DFT results

Al3Sc (#221), Mg randomly substituted for Al, Al-site fraction 4%, overall site fraction 2.9/100
functional: DFT-PBEsol
DOS at EF: 0.33 states/(eV atom)